{"compound": "Ba₂CdO₃", "space_group": "I4/mmm", "method": "DFT-PBEsol", "remark": "doubtful: two programs disagree under PBEsol", "formation energy per atom [eV per atom]": -2.07}
{"compound": "tetragonal perovskite SrMoO₃", "method": "DFT-HSE06", "remark": "doubtful: it includes the strain energy of another functional's geometry", "formation energy per atom [eV per atom]": -2.40, "measured": "SrMoO3 (Pm-3m): formation enthalpy = -306 kcal/mol (298 K)"}
{"compound": "ZrPt₂Ga", "space_group": "P4₂/mmc", "method": "DFT-r2SCAN", "formation energy per atom [eV per atom]": -0.83}
{"compound": "CaAgBi", "space_group": "P63mc", "method": "LDA+SOC", "formation energy per atom [eV per atom]": -0.61}
{"compound": "LiSb₃O₈", "space_group": "C2/m", "method": "SCAN", "remark": "doubtful: it includes the strain energy of another functional's geometry", "formation energy per atom [eV per atom]": -1.43}
{"compound": "Zr4NbC3N2", "space_group": "R-3m", "method": "PET-OMAD-S (machine-learned potential)", "formation energy per atom [eV per atom]": -1.35}
{"compound": "CaGe2Te3", "space_group": "Immm", "method": "DFT-r2SCAN", "formation energy per atom [eV per atom]": -0.59}
{"compound": "SrScSb", "space_group": "I4/mmm", "method": "DFT (LDA)", "remark": "doubtful: it includes the strain energy of another functional's geometry", "formation energy per atom [eV per atom]": -0.89}
{"compound": "PtSn₂V₂S₁₀", "space_group": "P3̄m1", "method": "rev-vdW-DF2", "formation energy per atom [eV per atom]": -0.63}
{"compound": "MgHgZn₂Te₂Se₂", "space_group": "P1", "method": "MACE-MPA-0 (machine-learned potential)", "formation energy per atom [eV per atom]": -0.60}
{"compound": "PtPd2Te3Se3", "space_group": "R3", "method": "r²SCAN+rVV10", "formation energy per atom [eV per atom]": -0.37}
{"compound": "CuSF", "space_group": "C2/m", "method": "DFT (LDA)", "remark": "doubtful: it includes the strain energy of another functional's geometry", "formation energy per atom [eV per atom]": -0.82}
{"compound": "ScIrCoB2", "space_group": "I-4m2", "method": "DFT-PBEsol", "formation energy per atom [eV per atom]": -0.70}
{"compound": "SrCuMnGe₂", "space_group": "I4̄m2", "method": "DFT-PBEsol", "formation energy per atom [eV per atom]": -0.33}
{"compound": "PtTaS₂Te₂", "space_group": "P3m1", "method": "r²SCAN+D3(BJ)", "formation energy per atom [eV per atom]": -0.56}
{"compound": "ZnSnAs₂", "space_group": "Amm2", "method": "PET-OMAD-S (machine-learned potential)", "formation energy per atom [eV per atom]": -0.11, "measured": "ZnSnAs2 (I-42d): formation enthalpy = -58.6 kJ/mol, or -0.152 eV/atom"}